{"formula": "Ni5Li2Si3", "sg": "R-3m, #166", "xc": "r²SCAN", "formation enthalpy [eV/atom]": -0.5}
{"formula": "Ta8CdSr3O24", "sg": "Pm, #6", "xc": "HSE06", "formation enthalpy [eV/atom]": -3.0}